Ta4N5 (I4/m), B trapped at a vacancy of N, the lowest of the inequivalent N sites, B next to 5 Ta; r2SCAN; nearest B–Ta separation: 2.11 Å; distance from B to the nearest ideal N lattice site (vacant): 0.17 Å